Calculated properties

With r2SCAN, we obtain for CMnNb3 in Cm a maximum on-site magnetic moment of 3.89 Bohr magnetons, a saturation magnetisation μ_0M_s of 0.51 T and a magnitude of the spin polarization at the Fermi level of 1 %. With r2SCAN+rVV10, we obtain for MoO5W in P-1 (remark: the magnetic order is undecided) a maximum on-site magnetic moment of 0.13 Bohr magnetons, a saturation magnetisation μ_0M_s of 0.00 T, a magnitude of the spin polarization at the Fermi level of 2 % and an energy by which FM order is favored over the best competing order of 0.0 meV per magnetic atom. With r2SCAN+rVV10, we obtain for AsCrFMn in P4_2/nmc a maximum on-site magnetic moment of 3.96 Bohr magnetons, a saturation magnetisation μ_0M_s of 0.00 T, a magnitude of the spin polarization at the Fermi level of 0.00 % and an energy by which FM order is favored over the best competing order of -221 meV per magnetic atom. Calculations on TlWO3 in I41/a with r2SCAN+U yield a maximum on-site magnetic moment of 0.43 Bohr magnetons, a saturation magnetisation μ_0M_s of 0.14 T, a magnitude of the spin polarization at the Fermi level of 72 % and an energy by which FM order is favored over the best competing order of 25 meV per magnetic atom. Calculations on NaMnCrTe3 in P-6c2 with r2SCAN yield a maximum on-site magnetic moment of 4.37 Bohr magnetons, a saturation magnetisation μ_0M_s of 0.00 T and an energy by which FM order is favored over the best competing order of -11.8 meV per magnetic atom. Calculations on niobium dioxide (NbO2) in P-1 with r2SCANh (remark: the magnetic order is undecided) yield a maximum on-site magnetic moment of 0.32 Bohr magnetons, a saturation magnetisation μ_0M_s of 0.03 T and an energy by which FM order is favored over the best competing order of 0.0 meV per magnetic atom. With r2SCAN, we obtain for BaBiCuF7 in P2/c a maximum on-site magnetic moment of 0.76 Bohr magnetons, a saturation magnetisation μ_0M_s of 0.00 T and an energy by which FM order is favored over the best competing order of -22.4 meV per magnetic atom. Calculations on GaNbO6Ru in P2_1 with r2SCAN yield a maximum on-site magnetic moment of 0.94 Bohr magnetons, a saturation magnetisation μ_0M_s of 0.00 T and a magnitude of the spin polarization at the Fermi level of 0.00 %. Calculations on Co3B2 in Cmc21 with r2SCAN (remark: the magnetic order is undecided) yield a maximum on-site magnetic moment of 1.51 Bohr magnetons, a saturation magnetisation μ_0M_s of 0.70 T, a magnitude of the spin polarization at the Fermi level of 45 % and an energy by which FM order is favored over the best competing order of 3 meV per magnetic atom. With r2SCAN, we obtain for AuMgTi2 in P2_1/m a maximum on-site magnetic moment of 1.05 Bohr magnetons, a saturation magnetisation μ_0M_s of 0.00 T, a magnitude of the spin polarization at the Fermi level of 0.00 % and an energy by which FM order is favored over the best competing order of -25 meV per magnetic atom. Calculations on CCaTaW in C2/m with r2SCAN yield a maximum on-site magnetic moment of 0.06 Bohr magnetons, a saturation magnetisation μ_0M_s of 0.00 T and a magnitude of the spin polarization at the Fermi level of 11 %. With r2SCAN, we obtain for AlCoGa in Cmcm a maximum on-site magnetic moment of 0.46 Bohr magnetons, a saturation magnetisation μ_0M_s of 0.00 T and a magnitude of the spin polarization at the Fermi level of 0.00 %. Calculations on SrYO2 in P21/m with r2SCAN yield a maximum on-site magnetic moment of 0.09 Bohr magnetons, a saturation magnetisation μ_0M_s of 0.00 T, a magnitude of the spin polarization at the Fermi level of 11 % and an energy by which FM order is favored over the best competing order of 79 meV per magnetic atom. With r2SCAN+rVV10, we obtain for RuSF2 in P21/c (remark: the magnetic order is undecided) a maximum on-site magnetic moment of 0.63 Bohr magnetons, a saturation magnetisation μ_0M_s of 0.03 T, a magnitude of the spin polarization at the Fermi level of 46 % and an energy by which FM order is favored over the best competing order of -1 meV per magnetic atom. Calculations on Al3Cr2Cu5O10 in C2/m with r2SCAN+U yield a maximum on-site magnetic moment of 2.41 Bohr magnetons, a saturation magnetisation μ_0M_s of 0.00 T and an energy by which FM order is favored over the best competing order of -30 meV per magnetic atom. Calculations on C8FeTi5V2 in I4/mmm with r2SCAN yield a maximum on-site magnetic moment of 1.51 Bohr magnetons, a saturation magnetisation μ_0M_s of 0.00 T, a magnitude of the spin polarization at the Fermi level of 0.00 % and an energy by which FM order is favored over the best competing order of -33 meV per magnetic atom. Calculations on K3Mg3Mn2Zn7P9 in Cm with r2SCAN yield a maximum on-site magnetic moment of 3.95 Bohr magnetons, a saturation magnetisation μ_0M_s of 0.00 T and an energy by which FM order is favored over the best competing order of -124 meV per magnetic atom. With r2SCAN+U, we obtain for Fe2MoO6 in P2_1/c a maximum on-site magnetic moment of 3.79 Bohr magnetons, a saturation magnetisation μ_0M_s of 0.00 T and an energy by which FM order is favored over the best competing order of -218 meV per magnetic atom. Calculations on Co4GaMn2 in Amm2 with r2SCAN yield a maximum on-site magnetic moment of 3.27 Bohr magnetons, a saturation magnetisation μ_0M_s of 1.73 T, a magnitude of the spin polarization at the Fermi level of 26 % and an energy by which FM order is favored over the best competing order of 32 meV per magnetic atom. Calculations on B2Y3 in P-6m2 with r2SCAN (remark: the magnetic order is undecided) yield a maximum on-site magnetic moment of 0.30 Bohr magnetons, a saturation magnetisation μ_0M_s of 0.08 T, a magnitude of the spin polarization at the Fermi level of 18 % and an energy by which FM order is favored over the best competing order of 0.0 meV per magnetic atom. Calculations on CuMn3Po4 in Pccm with r2SCAN (remark: the magnetic order is undecided) yield a maximum on-site magnetic moment of 4.29 Bohr magnetons, a saturation magnetisation μ_0M_s of 0.04 T, a magnitude of the spin polarization at the Fermi level of 27 % and an energy by which FM order is favored over the best competing order of -157 meV per magnetic atom. With r2SCAN+rVV10, we obtain for ZnAl2TaS6 in Cm a maximum on-site magnetic moment of 0.22 Bohr magnetons and a magnitude of the spin polarization at the Fermi level of 8 %. Calculations on FeGaGe2 in P-3m1 with r2SCAN (remark: the magnetic order is undecided) yield a maximum on-site magnetic moment of 2.71 Bohr magnetons, a saturation magnetisation μ_0M_s of 0.35 T, a magnitude of the spin polarization at the Fermi level of 38 % and an energy by which FM order is favored over the best competing order of 0.0 meV per magnetic atom. Calculations on GaO3V in Pna2_1 with r2SCAN+U yield a maximum on-site magnetic moment of 1.48 Bohr magnetons, a saturation magnetisation μ_0M_s of 0.00 T and an energy by which FM order is favored over the best competing order of -23.9 meV per magnetic atom.